Calculated properties

When Al5Te6 (space group C2/m, no. 12) is calculated with MACE-MPA-0 (machine-learned potential), the E_f is -0.33 eV/atom.

We ran AM05 on Ba4Mg3Cd (space group P4/mmm) and found that its E_f is -0.11 eV/atom.

We ran DFT (PBEsol) on SrW2Se6 (space group C2/m, no. 12) and found that its E_f is -0.58 eV/atom.

We ran r2SCAN meta-GGA on Pt5SnP (space group P4/mmm, no. 123) and found that its E_f is -0.42 eV/atom.

We ran MACE-MPA-0 (machine-learned potential) on CaLaGa4 (space group F-43m) and found that its E_f is -0.52 eV/atom.

When Mn5S6 (space group P-31c, no. 163) is calculated with PET-OMat-S (machine-learned potential) (remark: not the ground state), the E_f is -0.58 eV/atom.

When NiAs-type IrSb is calculated with PET-MAD-S 1.6 (machine-learned potential), the E_f is -0.23 eV/atom.

We ran r2SCAN+rVV10 on Ta4Nb2C3 (space group P3m1) and found that its E_f is -0.70 eV/atom.

We ran DFT-LDA on Ti8NiCd3 (space group P4/mmm, no. 123) (remark: doubtful: it includes the strain energy of another functional's geometry) and found that its E_f is -0.14 eV/atom.

We ran r2SCAN meta-GGA on Hf3ZrN4 (space group Pm-3m, no. 221) and found that its E_f is -1.99 eV/atom.

When Cs2PbF2Br4 (space group I4/mmm, no. 139) is calculated with DFT (PBEsol), the E_f is -1.64 eV/atom.

We ran MACE-MPA-0 (machine-learned potential) on Ag2CdGeSe3Te (space group Cm, no. 8) and found that its E_f is -0.29 eV/atom.

We ran DFT (PBEsol) on Mn3TeO6 (space group R-3, no. 148) and found that its E_f is -1.22 eV/atom.

We ran WC on Pb6HgSTe6 (space group R3m, no. 160) (remark: doubtful: it includes the strain energy of another functional's geometry) and found that its E_f is -0.39 eV/atom.

We ran HSE06 hybrid DFT on Ti2Nb3CrN6 (space group P3m1, no. 156) (remark: doubtful: it includes the strain energy of another functional's geometry) and found that its E_f is -1.23 eV/atom.

When MnPd11 (space group Immm) (spins ferromagnetic) is calculated with mBEEF (remark: doubtful: it includes the strain energy of another functional's geometry), the E_f is -0.15 eV/atom.

When Sn4ZnSe2Te3 (space group R3m, no. 160) is calculated with PET-OMAD-S (machine-learned potential), the E_f is -0.32 eV/atom.

When TmAgSe2 (space group P-421m, no. 113) is calculated with MACE-MPA-0 (machine-learned potential), the E_f is -1.21 eV/atom.

We ran MACE-MPA-0 (machine-learned potential) on PbS2 (space group Fm-3m, no. 225) and found that its E_f is 0.17 eV/atom.

We ran rev-vdW-DF2 on In2GaTeSe2 (space group Cm) and found that its E_f is -0.42 eV/atom.

We ran SevenNet-0 (machine-learned potential) on Li2C2N2SeS (space group P1, no. 1) (P1 order with 56% unlike pairs) and found that its E_f is -0.36 eV/atom.

We ran r2SCAN meta-GGA on HfZrTi2Cr2Ru2 (space group P-4m2, no. 115) (remark: doubtful) and found that its E_f is -0.31 eV/atom.

We ran r2SCAN meta-GGA on CaHgGe (space group P63/mmc) and found that its E_f is -0.51 eV/atom.

We ran r2SCAN meta-GGA on AlGeSb (space group P-3m1, no. 164) and found that its E_f is -0.02 eV/atom.

We ran DFT (PBEsol) on InGa3P2Sb2 (space group I-4m2) and found that its E_f is -0.14 eV/atom.

We ran RPA@r2SCAN on Sc2RuNi (space group P4/mmm, no. 123) and found that its E_f is -0.57 eV/atom.

When Cd3Al2O6 (space group R3m) is calculated with HSE06 hybrid DFT (remark: doubtful: it includes the strain energy of another functional's geometry), the E_f is -1.78 eV/atom.

When Sc5Ga3N8 (space group C222) is calculated with RPA@r2SCAN, the E_f is -1.32 eV/atom.

When V2Rh2In (space group I4/mmm, no. 139) is calculated with HSE06 hybrid DFT, the E_f is -0.54 eV/atom.

When AlSbSe (space group P21/m, no. 11) is calculated with r2SCAN+rVV10 (remark: doubtful: it includes the strain energy of another functional's geometry), the E_f is -0.54 eV/atom.

We ran r2SCAN meta-GGA on CsCrS2 (space group Immm) and found that its E_f is -1.12 eV/atom.

We ran r2SCAN+SOC on Ti5NbRu6 (space group Immm, no. 71) and found that its E_f is -0.76 eV/atom.